Calculated properties

formula & symmetry & case & functional & remark & net magnetization [μB per atom] & experiment \\
\hline
orthorhombic CrO$_{3}$Y & - & - & PBE+U & not the ground state & 0.60 & - \\
BiFeO$_{3}$ & No. 161 & spin-polarized, FM & LDA+U & - & 1.00 & BiFeO3 (perovskite): saturation moment per atom = 0.01 μB (in a saturating field, 5 K, weak ferromagnetism of canted antiferromagnet, epitaxial film, SQUID magnetometry) \\
Bi₂FeAlO₆ & R3 & +1.6% isotropic strain within the (11-20) plane & revTPSS & - & 0.50 & - \\
O$_{8}$VZr$_{3}$ & No. 221 & at 4 GPa & DFT-LDA & - & 0.08 & - \\
La$_{2}$O$_{6}$VZn & No. 123 & - & DFT (PBEsol) & - & 0.09 & - \\
CrCs$_{2}$S$_{2}$ & No. 72 & - & DFT (PBE) & - & 0.80 & - \\
FeO$_{4}$TiZn & No. 91 & - & PBE+U & - & 0.00 & - \\
Ag$_{2}$CoKO$_{3}$ & No. 62 & - & PBE+U & - & 0.00 & - \\
B$_{2}$FeNi & No. 38 & shear strain of +2.25% between the [001] and [010] directions & vdW-DF2 & - & 0.28 & - \\
Ni$_{2}$Pt & No. 63 & - & DFT (PBE) & - & 0.54 & - \\
HfMnO$_{6}$Sr$_{2}$ & No. 123 & lattice fixed to that of Sr$_{2}$TiMnO$_{6}$ & DFT (PBEsol) & - & 0.30 & - \\
Mo$_{3}$Ni & No. 221 & lattice fixed to that of Fe$_{3}$Ni & PW91 & - & 0.00 & - \\